Simulation summary

[r2SCAN+rVV10] bare (100) face of TiN, surface N atom (bonded to 5 Ti, and to Si of the adsorbate; 0.1 Å above the adsorbate-free surface's top heavy atom) beside intact adsorbed SiH3Cl, coverage 0.86 per nm² (remark: at best metastable, as a reacted form is lower): minimum N–Ti bond length = 2.17 Å, longest N–Ti bond length = 2.20 Å, length of the N-Si bond to the adsorbed species = 1.97 Å